Simulation summary

[PET-OMat-S (machine-learned potential)] CuCoTa (Imma, orthorhombic): bulk modulus = 189 GPa
[DFT-PBE] Ge2Sn (P3m1, trigonal): electronic density of states near the Fermi level (within about 0.4 eV) = 0.142 states/eV per atom
[EAM (force field)] CuNi2Co (R3m, rhombohedral), uniaxial strain ∥ [11-20]: -2.4%: total energy per atom referenced to zero strain = 4.635 meV/atom, uniaxial stress (tension positive) = -5.770 GPa
[DFT-PBEsol] Ti2ScTlS6 (Pmm2, orthorhombic): enthalpy of formation = -1.21 eV per atom
[DFT-PBEsol] Sr2BiNbO6 (I4/m), at 2.5 GPa: cell length a = 5.801 Å, c = 8.523 Å, mass density = 6.636 g/cm³, mean NN distance = 2.127 Å, minimum first-shell coordination distance d_min of Sr = 2.570 Å, maximum first-shell bond length around strontium = 2.570 Å
[DFT-PBEsol] MgCdSe2 (P3m1, trigonal): atomic volume = 27.1 Å3/atom
[PET-MAD-S 1.6 (machine-learned potential)] Sn3P4 (P6_3/m, hexagonal): atomic volume = 29.7 Å3/atom
[RPBE+D3] GeS2 (P42/nmc): energy relative to the I-42d phase = 23.39 meV/atom